DFT results

The (101) surface plane of Sc3Se (scandium selenide) (Pnma) was studied in r²SCAN, where its surface energy equals 1.18 J/m². Within the study of a defect in DD-RSH-CAM (with r²SCAN+rVV10's lattice and size correction), interstitial Br in HoSeBr (Pmmn) (remark: 4f levels left out) is found to have a defect's donor level by DD-RSH-CAM, below the conduction-band bottom of 1.98 eV and a defect's acceptor level by DD-RSH-CAM, above the valence-band top of 1.87 eV. Within r²SCAN+U, Ba8 Ca8 Cr1 F56 Mo7 (P1) is found to have a volume of 15.0 Å³ per atom. Within r²SCAN, FeNi8 (I4/mmm) is found to have an energy of the cheapest swap of two unlike atoms of 0.39 eV. The (010) surface of Gd3InSi (Cmmm) was studied in r²SCAN, where its surface energy equals 1.07 J/m². Within r²SCAN, dicobalt phosphide (P-6) is found to have a bulk modulus of 223 GPa. Within r²SCAN, Ga1 Li1 Mg1 S4 Sr1 (I-4) is found to have a volume of 21.6 Å³ per atom. Ba2Cu4ThO8 (barium copper thorium oxide) (Cmmm) was studied in r²SCAN, where its theoretical band gap equals 0.00 eV. Fe4Ge (I4/m) was studied in r²SCAN, where its formation energy equals -0.03 eV per atom. LaIrSi3 (lanthanum iridium silicide) (I4mm) was studied in r²SCAN, where its bulk modulus equals 129 GPa. Sr2Ca2Bi2O (strontium calcium bismuth oxide) (I4/mmm) was studied in r²SCAN, where its volume equals 28.7 Å³ per atom. Within r²SCAN, indium vanadate (Cmcm) is found to have a formation energy of -2.29 eV per atom. Er2GeO5 (C2/c) was studied in HSE06 (remark: 4f levels left out), where its theoretical least direct gap equals 5.72 eV and its theoretical band gap with spin-orbit coupling equals 5.71 eV. Within HSE06+D3, SrCaPb intermetallic (Pnma) is found to have a theoretical band gap of 0.53 eV. Within r²SCAN, interstitial S (S_i) in MnNi4 intermetallic (I4/m) is found to have a volume that one added S atom takes up of 18.6 Å³ and a change of the cell's net moment with one S atom added of -0.76 μB. Cd16RuSi15N32 (P1) was studied in r²SCAN, where its bulk modulus equals 187 GPa.